When triclinic RbH3C4O4Cl4 [P-1] is calculated with HSE06+D3, the formation energy is -0.85 eV/atom.